Computed values

ZrSi2 in Cmcm was studied in PBEsol + non-self-consistent spin-orbit coupling on rescaled r2SCAN geometries, where its bulk density of states at the Fermi level equals 0.218 states/(eV atom).